{"compound": "surface-bound F atom on the Al-terminated NiAl(100) slab", "system": "the most weakly bound atom of an adsorbed layer of 10.6 F atoms/nm² (7 per cell), with the others left on the surface, most stable site", "method": "rev-vdW-DF2", "remark": "metastable, as a structure with a displaced host atom lies lower", "height of F above the clean surface's top atoms [Å]": 1.71, "distance from F to the nearest Al [Å]": 1.69, "distance from F to the nearest other F of the layer [Å]": 3.09, "Bader charge of F [e]": -0.84}
{"compound": "F absorbed interstitially just under the Sc-terminated ScSi(010) surface", "system": "axes c < a < b, the most weakly bound atom of an adsorbed layer of 5.2 F atoms/nm² (3 per cell), with the others left on the surface, most stable site 2.15 to 4.3 Å deep", "method": "rev-vdW-DF2", "height of F above the clean surface's top atoms [Å]": -3.55, "distance from F to the nearest Sc [Å]": 2.19, "distance from F to the nearest Si [Å]": 2.61, "distance from F to the nearest other F of the layer [Å]": 5.62, "Bader charge of F [e]": -0.88}